## MgAgCl3 (space group P-31m), Cu substituting for Mg, 1 in 6
hybrid DFT (HSE06) results
calculated occupied-unoccupied gap: 2.322 eV
net spin magnetization integrated over the cell: 1 Bohr magnetons
highest spin moment of any atom: 0.665 Bohr magnetons